Task: estimate the PBEsol on HSE06 geometries result for Ga on Si's site next to a vacancy of Si in diamond cubic Si in Fd-3m (charge 0, spin 1/2, about Cs symmetry, nucleus: Si with 4 Si at 2.36 Å, 5.92 Å from the atom with the most spin).
Answer: local spin population from Voronoi analysis 0.013 electrons